DFT results

A surface Ru atom (bonded to 2 H and 9 Ru, and to O of the adsorbate; level with the adsorbate-free surface's top heavy atom; one of 3 alike) beside reacted MeCHO (turned into C2H5O (with H from the slab, on Ru)) on 1 ML H(fcc)/Ru(0001) (adsorption density 0.99 nm⁻²) was studied in RPBE ΔSCF on r2SCAN+rVV10 geometries (remark: other products may be lower), where its ruthenium 3d5/2 electron binding energy below the Fermi level after calibration against a single experimental peak equals 279.98 eV and its Ru 3d5/2 binding energy shift relative to the substrate peak equals -0.02 eV.